{"compound": "GaIn5TeSe5", "system": "neutral tellurium antisite on the selenium site (TeSe) (site 2 of 5) in a sheet, 36-atom supercell, elemental reference states", "method": "HSE06", "remark": "doubtful: it includes the strain energy of another functional's geometry", "E_form [eV]": 0.31}